Simulation summary

ZnO (P63mc), wurtzite structure, under a constant hydrostatic pressure of 8 GPa, in tension along [0001], other stresses relaxed, stress and strain counted from the hydrostatic state by RPBE => σ_true (tension, ε = 1%) 1.33 GPa, σ_true (tension, ε = 2.5%) 3.52 GPa, σ_true (tension, ε = 5%) 7.55 GPa, σ_true (tension, ε = 7.5%) 12.0 GPa, σ_true (tension, ε = 10%) 16.6 GPa, σ_true (tension, ε = 12.5%) 21.4 GPa
Al4Sb3As (P-43m, cubic), point defect B_Sb, an ordered alloy by DD-RSH-CAM (remark: not converged with the cell's size) => emission FWHM at 300 K for electron capture in charge state -1 0.30 eV
Ni2Al3 deposition by thermal ALD with successive exposures of aluminum-terminated Ni2Al3(10-11) to Ni(CO)4, Al(N(CH3)2)3 and H2, doses: 10 Pa for 2 s then 100 Pa for 10 s then 100 Pa for 10 s, with 5 s purges by a mean-field microkinetic model on r2SCAN+rVV10//rev-vdW-DF2 (worse than guessing on published processes) (remark: this model missed its lab check; growth from the precursor alone may be false; the model has no sink for the precursor's carbon, so any that stays limits growth; no growth of Ni2Al3, with solid C favoured; that may be false, as this functional puts deposition too far uphill) => net areal density of Al atoms added per cycle at 100 °C 0.00 atoms/nm², net areal density of Ni atoms added per cycle at 100 °C 0.062 atoms/nm²
the reaction MoO(OH)Br2* → MoO2Br2* + H* on Si-terminated Mo5Si3(110) by harmonic transition-state theory on optB88-vdW//rev-vdW-DF2 (remark: the same calculation in rev-vdW-DF2 missed its lab check on barriers; the barrier may be too low, as DFT didn't follow the whole path) => log10(kf/s⁻¹) at 200 °C 0.1, log10(kf/s⁻¹) at 300 °C 2.3, log10(kf/s⁻¹) at 400 °C 3.9, log10 kb (s⁻¹ per site, unit coverages) at 300 °C 3.3
the gas-phase silylation Ni(dmap)2 + Si2H6 → Ni(SiH3)(dmap) + SiH3OCH(CH2N(CH3)2)(CH3), dmap: 1-dimethylamino-2-propoxide by r2SCAN-D4//ωB97X-D3(BJ) (remark: not checked against measurements; the saddle lies below the separated products; part of the path wasn't followed, so the barrier may be higher) => triplet-path TS enthalpy at 298 K with respect to infinitely separated reactants 27.4 kJ/mol
reaction Rh(acac)(cod)* → Rh(acac)* + cod* on Rh(211) precovered with 4.5 Si per nm², 1.78 nm² cell, acac: acetylacetonate, cod: 1,5-cyclooctadiene by rev-vdW-DF2 (remark: this method missed its lab check on clean surfaces' barriers; DFT didn't follow the whole path) => barrier height from the adsorbed reactant to the transition state 1.01 eV, energy of the activated complex relative to the reactant in the gas phase -2.18 eV
ZrC (Fm-3m), added Sb atom, having taken the site of one C, which it pushed off by DFT-r2SCAN => net Bader charge of antimony -0.96 e, Sb magnetic moment 0 Bohr magnetons, defect relaxation volume 33.1 Å³, d_min(Sb-Zr) 2.61 Å, d_min(Sb-C) 2.75 Å
gaseous W(C2Me2)(CO)5, name: (2-butyne)pentacarbonyltungsten by ωB97M-V//ωB97X-D3(BJ) => W 5d character of the vertically ionized orbital 54 %, C 2p character of the vertically ionized orbital 25 %, O 2p character of the vertically ionized orbital 17 %, √⟨r²⟩ of the orbital emptied upon vertical ionization 2.0 Å
amorphous In-Zn oxide (In:Zn = 1:5), Zn atom (neighbours O at 1.90, 1.93 and 2.01 Å; H at 1.82 Å; nearest metal Zn at 2.85 Å; 1.82 Å from the defect) at an O vacancy holding one H (charge +1; as H on metal; the missing O was bonded to 2 In and 2 Zn; nearest metals Zn at 2.0 Å, In at 2.2 Å, Zn at 2.3 Å, In at 2.4 Å and In at 2.8 Å) by LAK ΔSCF on r2SCAN geometries (remark: not checked against measurements; a learned potential made the glass; without the cell's charged background, about 0.2 eV higher per unit of positive charge) => EB(Zn 2p) − ⟨EB(Zn 2p, defect-free film)⟩ -0.08 eV
amorphous Ga-Zn oxide (Ga:Zn = 1:2), O atom (neighbours Ga at 1.87 Å (which has 4 O), Zn at 1.97 Å (4 O), Zn at 2.03 Å (4 O), Zn at 2.43 Å (5 O); 2.29 Å from the defect) at an O vacancy (charge +2; the missing O was bonded to 1 Ga and 2 Zn; nearest metals Zn at 2.0 Å, Ga at 2.0 Å, Zn at 2.2 Å, Ga at 3.2 Å and Zn at 3.2 Å) by r2SCAN ΔSCF (remark: not checked against measurements; a learned potential made the glass; includes a lasting rearrangement of the glass; without the cell's charged background, about 0.2 eV higher per unit of positive charge) => EB(O 1s) − ⟨EB(O 1s, defect-free film)⟩ 0.13 eV
amorphous GaZnO_x (Ga/Zn = 1/5), O atom (neighbours Zn at 1.94 Å (which has 4 O), Zn at 1.95 Å (4 O), Zn at 2.00 Å (4 O), Zn at 2.16 Å (5 O)), defect-free, quenched sample 7, 1 eV broadening, energy scale calibrated to ZnO's measured peak by r2SCAN with half a core hole (remark: such values missed their lab check; a learned potential made the glass) => O K-edge XANES onset energy at σ = 0.25 Mb 531.97 eV, E_centroid (O K-edge XAS, 528–548 eV) 538.45 eV, O K-edge XAS peak position (1st of 2 peaks) 537.0 eV, E_peak (O K-edge XAS, 2nd of 2 peaks) 541.0 eV
amorphous indium gallium zinc oxide with an atomic ratio of In:Ga:Zn = 3:2:1, O atom (bonded to 2 In and 2 Zn; 2.66 Å from the defect) at an O vacancy holding two H (charge 0; as two H on metals; the missing O was bonded to 2 In, 1 Ga and 1 Zn; nearest metals Zn at 1.7 Å, Ga at 2.0 Å, In at 2.8 Å, In at 2.8 Å and In at 3.2 Å) by DFT-r2SCAN (remark: such values missed their lab check; a learned potential made the glass; includes a lasting rearrangement of the glass) => ¹⁷O quadrupolar coupling constant C_Q -2.22 MHz, EFG tensor asymmetry 0.62
5-layer stack of H-MoTe2 in AbA BcB CaC AbA CaC stacking, sites lettered from the bottom, anions in capitals by r2SCAN+rVV10 => Δz between the facing atomic planes of layers 1 and 2 (bottom layer = 1) 3.564 Å, Δz between the facing atomic planes of layers 2 and 3 (bottom layer = 1) 3.556 Å, Δz between the facing atomic planes of layers 3 and 4 (bottom layer = 1) 3.559 Å, Δz between the facing atomic planes of layers 4 and 5 (bottom layer = 1) 3.566 Å
MoOCl4* → MoCl4* + O* on Mo(110) precovered with 10.7 CO/nm², 1.12 nm² cell by RPBE//rev-vdW-DF2 (remark: the layer rearranges into a higher form than its reference, and a lower one may exist; only an estimate, as no saddle converged; it binds differently on the clean surface) => transition-state energy relative to that on the clean surface, both referenced to the gas phase 6.41 eV
amorphous Ga2O3, O atom (bonded to 3 Ga; 3.59 Å from the defect) at an O vacancy (charge 0; the missing O was bonded to 3 Ga; nearest metals Ga at 1.4 Å, Ga at 1.8 Å, Ga at 2.2 Å, Ga at 2.8 Å and Ga at 3.0 Å) by DFT-r2SCAN (remark: not checked against measurements; a learned potential made the glass; with the core hole its sign may differ) => O 1s XPS binding energy shift (initial-state approximation) referenced to the mean of all O sites in the defect-free film 0.07 eV, initial-state chemical shift of the O 1s XPS binding energy from the same atom's defect-free value 0.10 eV
bare Au(111), band of the rock of CH3 bonded to N (the 3rd highest in wavenumber of 4 such; one mode per cell) at the reacting site after the step SiMe3(NMe2) → SiMe3* + NMe2*, 1.2 nm² cell by DFT-PBEsol (remark: such values missed their lab check in r2SCAN+rVV10; the real surface's full reconstruction is left out; the product may have lower forms) => band position (harmonic approximation) 1039 cm-1
Ga vacancy near the interface of Si3N4 on the polar faces of Al0.25Ga0.75N, 3.2 Å into the Al0.25Ga0.75N from interface 1, the metal face, (0001), of Al0.25Ga0.75N against Si3N4, at a site bonded to 4 N by DFT-HSE06 (remark: one site in one model; the defect moves or rebonds away from this site; includes a wider rearrangement of the stack; this method missed its lab check) => effective correlation energy U_eff at charge state +3 0.98 eV
4H-SiC (P63mc) with a substitutional Ti concentration of 3.0×10²¹/cm³ (6.25% of C lattice sites), periodic array of neutral dopants, site beside 4 Si (quasi-cubic), at the undoped r2SCAN lattice, site symmetry m, no spin-orbit coupling by TASK on r2SCAN geometries (remark: not checked against measurements; the structure may be peculiar to so small a cell) => calculated ⟨EIB⟩ − EV of the lowest gap impurity band 0.91 eV, calculated bottom of the lowest dopant-induced band in the gap, with respect to the VBM 0.52 eV, calculated upper edge of the lowest in-gap impurity band above the VBM 1.23 eV, electron filling of the lowest impurity band in the bandgap 100 %, localisation on the Ti atom of the lowest in-gap impurity band 36 %, localization on the atoms neighbouring Ti of the lowest in-gap impurity band 32 %
(CH3)2NNH2(ad) → CH3N(CH2)NH2(ad) + H(ad) on Cp/Ir(111) (Cp precoverage 1.9 × 10¹⁴ cm⁻²), 1.61 nm² cell by rev-vdW-DF2 (remark: this method missed its lab check on clean surfaces' barriers; the layer has a lower arrangement that the search missed; the clean surface's cell may differ in width) => transition-state energy relative to that on the clean surface, both referenced to the gas phase 0.53 eV
amorphous InZnO_x (In/Zn = 2/1), O atom (bonded to 4 In; 3.61 Å from the defect) at an O vacancy holding one H (charge +1; as H on metal; the missing O was bonded to 3 In and 1 Zn; nearest metals In at 2.3 Å, In at 2.4 Å, In at 2.4 Å, Zn at 2.7 Å and In at 2.9 Å) by LAK on r2SCAN geometries (remark: such values missed their lab check; a learned potential made the glass; the structure isn't a minimum in HSE06; includes a lasting rearrangement of the glass) => ¹⁷O quadrupolar coupling constant C_Q 1.83 MHz
gaseous Al(NMe2)3, name: tris(dimethylamido)aluminium by G0W0@ωB97X-D3(BJ)//ωB97X-D3(BJ) => BE of occupied level 1 (levels counted from the highest, degeneracies grouped) 8.2 eV
clean (-111) face of ZrO2 in the monoclinic phase, C atom (bonded to 2 H and 2 C) of intact adsorbed EtCOOH, coverage 0.75 per nm² by r2SCAN ΔSCF on r2SCAN+rVV10 geometries (remark: not checked against measurements; at best metastable, as a reacted form is lower; a bond of the surface opens) => core-level C 1s binding-energy shift (relative to C bonded to 2 H and 2 C in gaseous EtCOOH) -1.51 eV, initial-state part of the C 1s shift (relative to C bonded to 2 H and 2 C in gaseous EtCOOH) -0.26 eV, final-state (screening) part of the C 1s shift (relative to C bonded to 2 H and 2 C in gaseous EtCOOH) -1.25 eV
a-InGaZnO4:F_i, mean over sites by HISS + transition-state theory with r2SCAN prefactors (remark: a learned potential made the glass; not checked against measurements; a lower hop is often missed; one hop doesn't show how mobile it is) => log₁₀(k/s⁻¹) for the lowest-barrier F hop to another site, q = -1, 100 °C -2.9, log₁₀(k/s⁻¹) for the lowest-barrier F hop to another site, q = -1, 250 °C 1.6, log₁₀(k/s⁻¹) for the lowest-barrier F hop to another site, q = -1, 400 °C 4.0
hexagonal La2O3 (P-3m1), interstitial O next to interstitial O, charge -2, at a 6-fold site of O, C1 symmetry, local vibrational mode: the highest of 6, mainly a stretch of O-O by PBEsol at r2SCAN's lattice (remark: its lab check passed, but had no case like this) => harmonic frequency calculated in the 70-atom host supercell with one k-point 893 cm-1
zinc-blende GaAs (F-43m), interstitial Ir, charge +2, spin 1/2, about Cs symmetry, nucleus: As with 4 Ga at 2.45 to 2.46 Å, 6.19 Å from the atom with the most spin, mean of 2 alike by PBEsol on HSE06 geometries (remark: the isotropic part lacks core polarization; in a test radical the isotropic part was over 25% off the all-electron value) => isotropic hyperfine coupling to arsenic-75 42.0 MHz, ⁷⁵As anisotropic hyperfine constant b (A∥ = a + 2b) 6.64 MHz
bixbyite In2O3, H_i–N_O complex, net spin 1 μB at charge +1 and 0 μB at charge 0, in a metastable form at charge 0 by r2SCAN + one-dimensional multiphonon theory with HSE06 coupling (remark: one charge is never the lowest (negative U); other routes probably dominate; such values missed their lab check badly, and real capture can be far faster) => direct non-radiative multiphonon capture cross-section for electrons at 300 K, defect initially in charge state +1 3.8e-17 cm²
gaseous ZnCl2(thf), name: dichloro(tetrahydrofuran)zinc by binary-encounter-Bethe (BEB) theory on G0W0 levels//ωB97X-D3(BJ) (remark: not checked against measurements) => total electron-impact ionization cross section at 12 eV 0.434 Å², total electron-impact ionization cross section at 15 eV 2.71 Å², total electron-impact ionization cross section at 20 eV 7.11 Å², total electron-impact ionization cross section at 30 eV 13.8 Å², total electron-impact ionization cross section at 50 eV 19.6 Å², total electron-impact ionization cross section at 70 eV 21.1 Å²
α-Ga2O3 (R-3c) with Sn on 3.12% of the Ga sites (1.3×10²¹ cm⁻³), periodic array of neutral dopants, at the undoped r2SCAN lattice, no spin-orbit coupling by TASK on r2SCAN geometries (remark: not checked against measurements) => Fermi-surface band velocity as a fraction of the undoped band's, corrected for folding by the dopant superlattice 0.97, fraction of spectral weight remaining in the unfolded band at the Fermi surface (FS) 87 %, Sn-derived fraction of the band at the Fermi level EF 9.4 %, band weight on replaced host atom (undoped, at FS) 1.7 %
wurtzite GaN (P63mc, hexagonal), Ge_Ga–Be_Ga complex, charge 0, atom: Be with 4 N at 1.79 to 1.93 Å, part of the defect by r2SCAN ΔSCF (remark: such values missed their lab check, which had only other elements; functionals differ on Be's initial-state shifts) => initial-state component of the Be 1s XPS chemical shift, referenced to beryllium substituting for gallium in the -1 charge state 0.47 eV, Be 1s XPS shift due to final-state effects (referenced to beryllium substituting for gallium in the -1 charge state) 0.05 eV
Al (Fm-3m), randomly placed Nb atoms on Al sites, 2.9 per 100 lattice sites by r2SCAN on PBEsol geometries => N(EF) 0.38 states/(eV atom)
solid Mn(C7H11)(CO)3 (C7H11 has SMILES C=C(C)[CH-]C(=C)C), molecular crystal, space group P21/m, 2 formula units per primitive cell by PBE0-D4//rev-vdW-DF2 (remark: the same calculation in rev-vdW-DF2 missed its lab check on differences between like compounds; melting and decomposition are ignored; this method overstates metal-organics' vapor pressures, on average over tenfold) => log10 of the 0 °C saturation vapor pressure in Pa 1.8, log10 of the 25 °C saturation vapor pressure in Pa 3.0, log10 of the 50 °C saturation vapor pressure in Pa 4.0, log10 of the 100 °C saturation vapor pressure in Pa 5.5, subl. temp. (VP = 1 mmHg) 280 K
wurtzite AlN (P63mc), Ga on Al's site next to Ti on Al's site, charge 0, spin 1/2, about C1 symmetry, nucleus: Ti with 4 N at 1.96 to 2.05 Å, part of the defect and with the most spin by PBEsol on HSE06 geometries => spin-up minus spin-down electron count in the atom's Voronoi cell 0.788 electrons